Calculated properties

| compound | space group | case | theory | remark | result |
|---|---|---|---|---|---|
| Si2Cl6 on the Si-terminated (10-12) surface of NbSi2 precovered with 5.2 I/nm² | - | 1.53 nm² cell | rev-vdW-DF2 | this method missed its lab check on clean surfaces | chemisorption or physisorption energy (negative if bound) -0.58 eV; ΔE_ads relative to the clean surface (positive = weaker adsorption) -0.06 eV |
| hydroxylated m-ZrO2(001) slab with 7.5 bridge-bonded OH per nm² of surface | - | Hf atom (in Cl2HHfO; bonded to O and 2 Cl, and to 3 O of the surface) of the adsorbed product of the step O-HfCl3* + H2O → O-HfCl2(OH)* + HCl (earlier: HfCl4 binds at O-H and loses Cl as HCl), coverage 0.93 per nm² | r2SCAN ΔSCF on r2SCAN+rVV10 geometries | its lab check passed, but had no case like this; its calibration, in a metal, may not carry over; the product may have lower forms; less sure for a transition metal in a compound | binding energy Eb of the hafnium 4f7/2 level with respect to the vacuum level of the surface without adsorbates (calibrated to one measured line) 21.76 eV |
| wurtzite GaN | - | germanium-beryllium pair (Ge_Ga–Be_Ga), in its lowest form at each charge | hybrid DFT (HSE06) | not checked against measurements | change in defect formation energy at -1.5% volumetric strain under hydrostatic deformation, charge state 0 -162 meV; change in defect formation energy at +1.5% volumetric strain under hydrostatic deformation, charge state 0 153 meV; formation energy at -2% (001) biaxial strain relative to the unstrained crystal, q = 0 -365 meV; formation energy at +2% (001) biaxial strain relative to the unstrained crystal, q = 0 316 meV; formation energy at -1% strain under [100] uniaxial stress relative to the unstrained crystal, charge state 0, energetically most favourable orientation -60 meV; formation energy at +1% strain under [100] uniaxial stress relative to the unstrained crystal, charge state 0, energetically most favourable orientation 56 meV |
| slab model of the orthorhombic Pca21 HfO2 (111) surface (free-standing, 5 cation layers) | - | polar axis c, with 1 × (3 O replaced by 2 N) on each face per 45 Å² cell | r2SCAN+rVV10 | not checked against measurements | bulk-referenced out-of-plane strain between cation planes 1 and 2 (labeled from the face with positive bound polarization charge) -3.4 %; bulk-referenced out-of-plane strain between cation planes 2 and 3 (labeled from the face with positive bound polarization charge) 1.9 %; bulk-referenced out-of-plane strain between cation planes 4 and 5 (labeled from the face with positive bound polarization charge) -2.9 % |
| sphalerite ZnSe | - | nitrogen-indium pair (N_Se–In_Zn), charge 0, C3v symmetry, local vibrational mode: the 2nd highest of 2, 2-fold degenerate | HSE06 at r2SCAN's lattice | - | harmonic vibrational frequency (64-site supercell, single k-point) 525 cm^-1 |
| wurtzite InN | P63mc | Y on In's site, neutral | DFT-PBEsol | - | radial distance R of the 3 nearest N atoms from Y 2.22 Å; 4th shortest Y–N interatomic distance 2.23 Å |
| tetragonal IrO2 | P42/mnm | interstitial carbon, C takes a site of O and pushes that atom out, under 1 bar each of CH4 and H2, if no compound forms | PBEsol on rescaled r2SCAN geometries | not checked against measurements | common logarithm of the equilibrium C-to-host atom ratio in solid solution at 100 °C -58.9; common logarithm of the equilibrium C-to-host atom ratio in solid solution at 400 °C -30.4; common logarithm of the equilibrium C-to-host atom ratio in solid solution at 800 °C -16.9 |
| splitting of chemisorbed NiI2 into adsorbed NiI and an iodine adatom on Al-terminated Ni2Al3(10-11) | - | - | rev-vdW-DF2 | - | transition-state Ni–I bond length for the bond being broken 3.85 Å; imaginary frequency of the transition state (magnitude, rigid slab) 16 cm^-1; Bader charge on the adsorbate in the transition state (net) -2.80 e; ZPE difference between transition state and initial state 0.00 eV |
| Si(100)(2×1)-H, one H atop each dimer atom | - | etch step F2(g) → F (on a further Si) + F (on its neighbour Si), with the surface's Si-Si and Si-Si parted, and Si-Si formed (the first reaction of F2 near the Si-Si back bond of (*Si)2(*SiH)SiH), 1.18 nm² cell | r2SCAN+rVV10 | this method missed its lab check on barriers; another bond may react more easily; no saddle was found | activation barrier relative to the initial state 0.00 eV |
| F⁻-mediated oxidation of the Si-Si linkage of cluster Si(SiH3)2F-SiH3 (silicon model) by H2O2 in H2O | - | 3 further explicit waters, etchant at 1 mol/L, its parts already together, multistep oxidation | LC-ωPBE-D3(BJ)/SMD//B3LYP-D4 | this method missed its lab check | reactant-complex free energy at 25 °C, referenced to the free reactants 2.3 kJ mol⁻¹; first transition-state free energy with respect to infinitely separated reactants (silicon–oxygen bond formation and hydrogen transfer, 25 °C) 27.3 kJ mol⁻¹; Gibbs free energy of the intermediate (adduct) relative to the separated reactants at 25 °C 25.4 kJ mol⁻¹; Gibbs free energy of TS2 (Si–O bond formation, Si–Si and O–O bond cleavage, 2 H transfers) relative to the separated reactants at 25 °C 66.0 kJ mol⁻¹; ΔG of the product complex vs. separated reactants (25 °C) -510.6 kJ mol⁻¹ |
| second transition state in the aqueous cleavage of the Si-O bond of Si(OH)2-O in the ring Si(OH)2O(SiH2O)2 (a cluster model of strained SiO2) by HF with HCl | - | 3 further explicit waters, etchant at 1 mol/L, its parts already together, associative path; at this point: H transfer | B3LYP-D4/C-PCM | the vibrations don't confirm a saddle | r(Si–O_leaving) 1.778 Å |
| tetragonal P4mm PbZr0.5Ti0.5O3(001) ferroelectric capacitor with Cu(001) electrodes under short-circuit boundary conditions | - | 16 cation planes thick, ending in (Zr,Ti)O2 below and PbO above, ordered alloy, fcc Cu strained to fit the film, single domain, polarized toward the top interface, planes counted from the interface that the polarization points away from | r2SCAN+rVV10 | not checked against measurements | N(EF) in cation plane 13 0.00077 per eV per cation; N(EF) in cation plane 14 0.0065 per eV per cation; N(EF) in cation plane 15 0.022 per eV per cation; N(EF) in cation plane 16 0.22 per eV per cation |
| interstitial F at the coincidence interface of tetragonal MoSi2(110) with two sheets of graphene | - | one solute atom per 0.71 nm², matched at 4:13 surface cells, rotated by 13.9°, graphene strained by 2.1% and 1.8% | RPBE+D4 | not checked against measurements; an idealized interface, with no sites tried inside the graphene | E_seg,min (bulk interstitial reference in MoSi2, negative = bound) -5.96 eV |
| the reaction Ni(EtCp)2* → Ni(cyclo[C(CHCH3)CHCHCHCH])(EtCp)* + H* on Al/Ni-terminated NiAl(110) precovered with 21.9 Ni per nm² | - | 1.64 nm² cell | r2SCAN+rVV10//rev-vdW-DF2 | the same calculation in rev-vdW-DF2 missed its lab check on clean surfaces' barriers; may include the slab's own magnetism; the program warned about an electronic state; it binds differently on the clean surface | change in apparent activation energy relative to the clean surface, both measured from the gas phase -1.63 eV |
| hexagonal La2O3 | P-3m1 | silicon-nitrogen pair (Si_La–N_O), charge +1, spin 1/2, on the O site with 6 La at a mean 2.73 Å, about Cs symmetry, nucleus: La with 6 O at 2.35 to 2.88 Å and 1 N at 2.75 Å, 2.75 Å from the atom with the most spin, mean of 2 alike | PBEsol on HSE06 geometries | this charge is never the stable one; the isotropic part lacks core polarization | ¹³⁹La isotropic hyperfine coupling constant -13.3 MHz; anisotropic HF constant b of ¹³⁹La (defined by A∥ = a + 2b) -1.34 MHz |
| TaC | Fm-3m | added Au atom, having taken the site of one C, which it pushed off | DFT (r2SCAN) | - | partial charge on gold from Bader analysis -0.96 e; magnetic moment on the Au atom 0 μB; V_rel 26.1 Å3; shortest Au-C interatomic distance 2.10 Å; shortest Au-Ta interatomic distance 2.51 Å |
| RhAl | Pm-3m | interstitial S, under 1 bar of S2, if no compound forms | RPBE on rescaled r2SCAN geometries | not checked against measurements; the small cell strains the interstitial, raising its energy | common logarithm of the equilibrium S-to-host atom ratio in solid solution at 100 °C -68.4; common logarithm of the equilibrium S-to-host atom ratio in solid solution at 400 °C -39.9; common logarithm of the equilibrium S-to-host atom ratio in solid solution at 800 °C -26.6 |
| ScF3(100) at its sixfold site | - | ligand transfer F* + SiCl2(CH3)2 → Cl* + SiFCl(CH3)2, which hands Cl to a top Sc atom (originally bonded to 6 F), 1.62 nm² cell | HSE06-D3(BJ)//r2SCAN+rVV10 | not checked against measurements | pre-reaction adsorption energy, negative for a bound state -0.98 eV |
| Ti-decorated Σ5(001) twist GB in fcc-Ir | - | substituting for Ir, 2.71 solute atoms per nm² | PBEsol + Landauer transport | the same calculation in r2SCAN missed its lab check on pure metals' clean boundaries; may not be converged | solute contribution to the specific grain boundary resistance 0.155 fΩ m²; specific resistance 0.756 fΩ m²; average electron reflection coefficient 60.7 %; area-normalised Landauer conductance, G/A 0.8023 ×10¹⁵ S/m² |
| perovskite BaZrO3 supercell of 8 formula units with 1 Zr replaced by Zn and another 2 by Nb | - | lowest arrangement found, stress-free, space group P4/m | HSE06 on r2SCAN+rVV10 geometries | not checked against measurements; its symmetry isn't settled | computed band gap 3.7 eV |
| SiO2/Si0.75Ge0.25(001) strained to Si | - | Si dangling bond (backed by two Si and one Ge, a centre of the Pb family) with added Br near the interface, 0.9 Å into the Si0.75Ge0.25 from interface 1 | DFT (r2SCAN) | one site in one model; shallow levels aren't counted; a lower structure may be missing | lowest-energy charge state over the entire Si0.75Ge0.25 bandgap 0.00 e |
| Mo | Im-3m | ordered alloy formed by replacing 1 out of every 16 Mo atoms with Al, neutral Mo15Al cell of symmetry Pm-3m, in tension along [100], other stresses relaxed | RPBE | not checked against measurements; earlier instabilities weren't tested | ideal strength in tension (first peak of the true stress vs. strain curve) 23.5 GPa; nominal tensile strain at the stress maximum 12.5 %; relative change in theoretical tensile strength σth vs. the pure host -14.3 % |
| Ge diffusion along the coincidence interface of Cu(111) with N-terminated TiN(111) | - | matched at 4:3 surface cells, rotated by 30°, TiN strained by -2.4% and -2.4% | DFT-PBEsol | the same calculation in r2SCAN missed its lab check; an idealized interface | excess energy of Ge on a substitutional site over the most favorable Ge configuration there 0.00 eV; E(Ge_Cu + V_Cu pair) − E(most stable Ge state there) 0.21 eV |
| lone Na ad-atom on Cu(111) | - | - | r2SCAN+rVV10 | this method missed its lab check on metal adatoms | adatom adsorption energy, E_ads = E(slab+atom) − E(slab) − E(atom) -2.282 eV |
| paraguanajuatite (Bi2Se3) | - | oxygen-on-selenium substitution, on the 6c site with 3 Bi neighbours at a mean 2.85 Å | r2SCAN+rVV10 | - | Bader charge of the O atom in charge state 0 -1.19 e |
| tetragonal AlTiN2 | I41/amd | interstitial gallium (Ga_i) diffusion, an ordered alloy | RPBE on r2SCAN geometries | not checked against measurements; a lower, disordered structure isn't counted | migration barrier Em (∥ [001]) 0.78 eV; migration energy for three-dimensional diffusion 0.78 eV; transition-state solution energy of Ga, highest saddle, vs. elemental bulk Ga 11.15 eV |
| the gas-phase dissociative electron attachment e⁻ + NbPhF4 → NbF4⁻ + Ph | - | - | B2GP-PLYP-D3(BJ)//ωB97X-D3(BJ) | not checked against measurements | thermodynamic threshold energy at 0 K 1.39 eV |
| alpha-Al2O3 | R-3c | C on Al's site next to Zn on Al's site, charge +2, spin 1, about C1 symmetry, nucleus: O with 4 Al at 1.86 to 2.03 Å, 2.54 Å from the atom with the most spin | hybrid DFT (HSE06) | - | PAW-sphere p spin population of the atom 0.071 electrons |
| In-doped rocksalt Zn0.67Mg0.33O with In on 12.5% of cation sites and charge-compensating cation vacancies on 6.25% | - | stress-free, one quasi-random Zn23Mg16In6O48 cell | DFT (r2SCAN) | not checked against measurements | lattice parameter a 4.302 Å |
| zinc-blende GaP | F-43m | Cd on Ga's site next to Zn on Ga's site, in its lowest form at each charge | hybrid DFT (HSE06) | not checked against measurements | change in defect formation energy at -1.5% volumetric strain under hydrostatic deformation, charge state 0 68 meV; change in defect formation energy at +1.5% volumetric strain under hydrostatic deformation, charge state 0 -69 meV; E_f(ε) − E_f(0) for charge state q = 0, biaxial strain ε = -2% in the (001) plane, most favorable orientation -68 meV; formation energy at -1% strain under [110] uniaxial stress relative to the unstrained crystal, charge state 0, energetically most favourable orientation -86 meV; formation energy at +1% strain under [110] uniaxial stress relative to the unstrained crystal, charge state 0, energetically most favourable orientation -67 meV |
| In_Al near the a-Al2O3/a-In3GaZn2O8 interface | - | 0.4 Å into the amorphous In3GaZn2O8 from interface 1, at a site bonded to 5 O, Fermi level at the VBM of amorphous In3GaZn2O8, against tetragonal In and fcc Al | HISS | one site in one model; a hybrid's energy for a metal is a doubtful reference; not checked against measurements | formation energy (q = 0) 4.33 eV |
| fourth transition state in the aqueous cleavage of the Ge-N bond of GeF3-NHGe(OH)3 (a cluster model of the oxidised surface of a nitride of Ge) by HF | - | 3 further explicit waters, etchant at 1 mol/L, associative path; at this point: Ge-F forms and H transfer | B3LYP-D4/C-PCM | - | r(Ge–N_leaving) 1.978 Å; absolute value of the imaginary frequency 62 cm^-1; length of the forming Ge–F bond 2.823 Å; ∠(incoming group···central atom–leaving group) 69 degrees |